DFT results

| Formula | Space group | System | Method | Remark | Surface energy [J/m²] |
|---|---|---|---|---|---|
| AlGaN2 | Pca21, #29 | (100) face, 5.4-Å-thick slab | MACE-MPA-0 (machine-learned potential) | - | 1.64 |
| Co4CaAs2 | P42/mnm, #136 | (001) face, 9.0-Å-thick slab | r²SCAN | - | 1.49 |
| V3S4 | C2/m, #12 | (110) face, 15.3-Å-thick slab | SCAN+rVV10 | not the ground state; doubtful: it includes the strain energy of another functional's geometry | 1.00 |
| La3Ni2Ge2 | Immm | (100) surface, 10.6 Å film | LDA | doubtful: it includes the strain energy of another functional's geometry | 1.25 |